Calculated properties

With r2SCAN+rVV10, we obtain for the fluorinated rutile GeO$_2$(110) surface with 5.6 terminal and 5.6 bridging F atoms per nm², in which 1.9 O atoms per nm² are then each replaced by 2 F (1.07 nm^2 surface supercell) (remark: a rebuilt layer, which a real surface needn't reach; from a provisional projection; sensitive to the slab's thickness) an ICOHP averaged over the bonds from added F to its Ge neighbours (2 bonded, one or more over 0.6 Å higher than the F) of -4.65 eV and an average F-Ge bond order (ICOBI) for added F bonded to 2 Ge (at least one of them more than 0.6 Å above the F) of 0.37.